Computed values

* monoclinic Ga4Al2AsSb5 in C2, no. 5: r2SCAN meta-GGA hole mass (harmonic mean over directions) 0.126 m_e
* trigonal BaZrNb2O8 in P-3m1, no. 164: r2SCAN+D3(BJ)-ATM hole mass (harmonic mean over directions) 2.941 m_e
* monoclinic Ge2BiSbS2Te3 in Cm, no. 8: r2SCAN+rVV10 hole mass (harmonic mean over directions) 0.430 m_e
* HgSbTeI in Cm: DFT (PBEsol) hole mass (harmonic mean over directions) 0.380 m_e, shear modulus (Hill average) 12.28 GPa, Young's modulus (Hill average) 30.64 GPa, Poisson's ratio (Hill average) 0.248, longitudinal speed of sound in a polycrystal 2.292 km/s